Computed values

Q: What does ωB97M-V//ωB97X-D3(BJ) give for the gas-phase dissociative ionization e⁻ + SiMe2I → SiMe2 + I⁺ + 2 e⁻ (remark: not checked against measurements)?
A: The thermochemical threshold at 0 K is 12.48 eV.

Task: estimate the r²SCAN-D4//ωB97X-D3(BJ) result for the gas-phase ion-pair formation e⁻ + BMe2(PH3) → BMe(PH3)⁺ (rearranged) + CH3⁻ + e⁻ (remark: not checked against measurements; a structure keeps a stray imaginary mode).
Answer: thermochemical threshold at 0 K 9.72 eV

Task: estimate the B2GP-PLYP-D3(BJ)//ωB97X-D3(BJ) result for the gas-phase ion-pair formation e⁻ + C2F5COF → C2F5⁺ + FCO⁻ (much stretched) + e⁻ (parent molecule: pentafluoropropionyl fluoride) (remark: not checked against measurements).
Answer: thermochemical threshold at 0 K 10.57 eV

Task: estimate the PBE0-D3(BJ)//ωB97X-D3(BJ) result for the gas-phase electron-impact dissociative ionization e + CF3CF=CHF → CHFCFCF2⁺ + F + 2e (parent molecule: (Z)-1,2,3,3,3-pentafluoropropene).
Answer: thermochemical threshold at 0 K 12.77 eV

Q: What does CCSD(T)//ωB97X-D3(BJ) give for the dissociative (e,2e) reaction of gas-phase RuCl leading to Cl⁺ and atomic Ru (remark: not checked against measurements; includes a large, rough spin-orbit shift; an atom's spin-orbit lowering may be too small)?
A: The thermochemical threshold at 0 K is 16.54 eV.

Task: estimate the PBE0-D3(BJ)//ωB97X-D3(BJ) result for the gas-phase dissociative electron attachment e⁻ + SnHMe3 → SnHMe2 + CH3⁻ (remark: not checked against measurements).
Answer: thermochemical threshold at 0 K 2.95 eV

Q: What does ωB97M-V//ωB97X-D3(BJ) give for dissociative electron capture by gaseous InFBr2 to give InBr2 + F⁻ (remark: not checked against measurements)?
A: The thermochemical threshold at 0 K is 1.14 eV.

Task: estimate the r²SCAN-D4//ωB97X-D3(BJ) result for the gas-phase dissociative electron attachment e⁻ + SnMe3(NH2) → SnMe3 + NH2⁻ (remark: not checked against measurements).
Answer: thermochemical threshold at 0 K 2.54 eV

Task: estimate the B2GP-PLYP-D3(BJ)//ωB97X-D3(BJ) result for the gas-phase dissociative electron attachment e⁻ + MgH(NMe2) → Mg(NMe2)⁻ + H (remark: not checked against measurements).
Answer: thermochemical threshold at 0 K 1.77 eV

Q: What does r²SCAN-D4//ωB97X-D3(BJ) give for the gas-phase dissociative ionization e⁻ + Co(CO)2(NO) → Co(CO)(NO) + CO⁺ + 2 e⁻ (remark: not checked against measurements)?
A: The thermochemical threshold at 0 K is 15.72 eV.

Q: What does CCSD(T)//ωB97X-D3(BJ) give for the polar dissociation of an isolated SiOI molecule to SiO⁺ and I⁻ by electron impact (remark: not checked against measurements)?
A: The thermochemical threshold at 0 K is 9.04 eV.

Task: estimate the PBE0-D3(BJ)//ωB97X-D3(BJ) result for the gas-phase dissociative electron attachment e⁻ + Zr(MeCp)2Me → Zr(MeCp)Me + MeCp⁻ (remark: not checked against measurements).
Answer: thermochemical threshold at 0 K 3.01 eV

Q: What does r²SCAN-D4//ωB97X-D3(BJ) give for the gas-phase dissociative electron attachment e⁻ + 1,3-C4H6 → CH2CHCHCH + H⁻ (parent molecule: 1,3-butadiene) (remark: not checked against measurements)?
A: The thermochemical threshold at 0 K is 3.86 eV.

Task: estimate the PBE0-D3(BJ)//ωB97X-D3(BJ) result for the gas-phase dissociative electron attachment e⁻ + W(vinyl)Cl5 → WCl5⁻ + C2H3 (remark: not checked against measurements).
Answer: thermochemical threshold at 0 K -1.88 eV

Q: What does B2GP-PLYP-D3(BJ)//ωB97X-D3(BJ) give for the gas-phase dissociative electron attachment e⁻ + Mo(PMe3) → Mo⁻ + PMe3 (remark: not checked against measurements; a ground state's spin is unsure)?
A: The thermochemical threshold at 0 K is -0.03 eV.

Task: estimate the r²SCAN-D4//ωB97X-D3(BJ) result for the gas-phase dissociative electron attachment e⁻ + MoCl4(OiPr) → MoCl4⁻ + OiPr (remark: not checked against measurements).
Answer: thermochemical threshold at 0 K -0.04 eV

Task: estimate the ωB97M-V//ωB97X-D3(BJ) result for the gas-phase dissociative ionization e⁻ + Mo(EtCp)2 → Mo(EtCp) + EtCp⁺ + 2 e⁻ (remark: not checked against measurements; a ground state's spin is unsure).
Answer: thermochemical threshold at 0 K 13.48 eV

Task: estimate the CCSD(T)//ωB97X-D3(BJ) result for dissociative electron ionisation of an isolated TiBr3 molecule giving neutral TiBr2, Br⁺ and 2 outgoing electrons (remark: not checked against measurements).
Answer: thermochemical threshold at 0 K 15.50 eV

Task: estimate the CCSD(T)//ωB97X-D3(BJ) result for the gas-phase ion-pair formation e⁻ + MoCl(CO) → MoCl⁻ + CO⁺ + e⁻ (remark: not checked against measurements; a ground state's spin is unsure).
Answer: thermochemical threshold at 0 K 14.18 eV

Task: estimate the PBE0-D3(BJ)//ωB97X-D3(BJ) result for the gas-phase dissociative ionization e⁻ + CrO2HEt → CrO2H⁺ (rearranged) + C2H5 + 2 e⁻ (remark: not checked against measurements; the double hybrid and the other functionals disagree).
Answer: thermochemical threshold at 0 K 9.35 eV

Q: What does PBE0-D3(BJ)//ωB97X-D3(BJ) give for the gas-phase dissociative electron attachment e⁻ + CH2=C=O → CHCO + H⁻ (parent molecule: ketene) (remark: not checked against measurements)?
A: The thermochemical threshold at 0 K is 3.80 eV.

Task: estimate the B2GP-PLYP-D3(BJ)//ωB97X-D3(BJ) result for the gas-phase dissociative ionization e⁻ + Zr(OMe)3(SMe) → Zr(OMe)2(SMe)⁺ + OCH3 + 2 e⁻ (remark: not checked against measurements).
Answer: thermochemical threshold at 0 K 10.95 eV

Task: estimate the CCSD(T)//ωB97X-D3(BJ) result for the gas-phase dissociative ionization e⁻ + BMe(NMe3) → BMe + NMe3⁺ + 2 e⁻ (remark: not checked against measurements).
Answer: thermochemical threshold at 0 K 8.38 eV

Task: estimate the CCSD(T)//ωB97X-D3(BJ) result for the gas-phase dissociative electron attachment e⁻ + isoprene → CH3CCH2 + C2H3⁻ (parent molecule: 2-methyl-1,3-butadiene) (remark: not checked against measurements).
Answer: thermochemical threshold at 0 K 4.14 eV

Q: What does CCSD(T)//ωB97X-D3(BJ) give for the gas-phase dissociative electron attachment e⁻ + Al2Cl6 → AlCl3⁻ + AlCl3 (remark: not checked against measurements)?
A: The thermochemical threshold at 0 K is -0.01 eV.

Task: estimate the CCSD(T)//ωB97X-D3(BJ) result for the polar dissociation of an isolated IF5 molecule to IF4⁺ and F⁻ by electron impact (remark: not checked against measurements).
Answer: thermochemical threshold at 0 K 10.10 eV

Q: What does B2GP-PLYP-D3(BJ)//ωB97X-D3(BJ) give for the gas-phase dissociative electron attachment e⁻ + C5Me5H → C5Me5 + H⁻ (parent molecule: pentamethylcyclopentadiene) (remark: not checked against measurements)?
A: The thermochemical threshold at 0 K is 2.77 eV.

Q: What does B2GP-PLYP-D3(BJ)//ωB97X-D3(BJ) give for the dissociative (e,2e) reaction of gas-phase BiBr leading to Br⁺ and atomic Bi (remark: not checked against measurements)?
A: The thermochemical threshold at 0 K is 14.32 eV.

Q: What does PBE0-D3(BJ)//ωB97X-D3(BJ) give for TaCl5⁺ + TaCl5⁻ pair formation from an isolated [TaCl5]2 molecule under electron impact (remark: not checked against measurements)?
A: The thermochemical threshold at 0 K is 8.33 eV.

Task: estimate the B2GP-PLYP-D3(BJ)//ωB97X-D3(BJ) result for electron-impact cracking of TiF(NH3) gas to TiF⁺ + NH3 + 2e⁻ (remark: not checked against measurements; a ground state's spin is unsure).
Answer: thermochemical threshold at 0 K 7.83 eV

Q: What does ωB97M-V//ωB97X-D3(BJ) give for the gas-phase dissociative ionization e⁻ + MoCl4(OH) → MoCl3(OH) + Cl⁺ + 2 e⁻ (remark: not checked against measurements)?
A: The thermochemical threshold at 0 K is 15.06 eV.

Q: What does CCSD(T)//ωB97X-D3(BJ) give for the gas-phase dissociative ionization e⁻ + GeH3F → GeH3 + F⁺ + 2 e⁻ (remark: not checked against measurements)?
A: The thermochemical threshold at 0 K is 22.71 eV.